According to r²SCAN+rVV10, vacancy-compensated Sr-doped Hf0.75Zr0.25O2 in the antipolar Pbca structure, 6.25% Sr on cation sites, 3.12% V_O on O sites (unstressed, disorder represented by a single Hf23Zr7Sr2O62 quasirandom cell) has a mean Bader net atomic charge on strontium of 1.60 e, a mean Bader net atomic charge on hafnium of 2.72 e, a mean Bader net atomic charge on zirconium of 2.68 e and a mean Bader net atomic charge on oxygen of -1.36 e.